- zinc blende gallium monoarsenide [No. 216]: PET-OMAD-S (machine-learned potential) Vickers hardness (empirical estimate) 5.653 GPa, longitudinal speed of sound in a polycrystal 4.634 km/s, transverse speed of sound in a polycrystal 2.661 km/s, elastic Debye temperature 310.7 K [expt.: Knoop hardness 731 kgf/mm² (298 K), longitudinal speed of sound 5.24 km/s, transverse speed of sound 3.35 km/s (300 K), Debye temperature 350 K]
- diamond-cubic germanium: GFN1-xTB (tight binding) Vickers hardness (empirical estimate) 5.075 GPa, longitudinal speed of sound in a polycrystal 4.804 km/s, transverse speed of sound in a polycrystal 2.607 km/s, elastic Debye temperature 298.6 K [expt.: Knoop hardness 780 kgf/mm² (diamond, 300 K), longitudinal speed of sound 5400 m/s (low frequency), transverse speed of sound 3.207 km/s (cubic, 0 K), Debye temperature 366 K]